Calculated properties

4-atom Bi cluster on the clean buckled-dimer Si(100)-p(2×2) surface, unreacted with the surface | rev-vdW-DF2 (remark: the same calculation in r2SCAN+rVV10 missed its lab check) | energy of the heaped or upright form less the flat-lying form: 0.54 eV
Sn3 cluster adsorbed on clean TiC(100), unreacted with the surface | RPBE (remark: the same calculation in r2SCAN+rVV10 missed its lab check) | energy of the heaped or upright form less the flat-lying form: 1.71 eV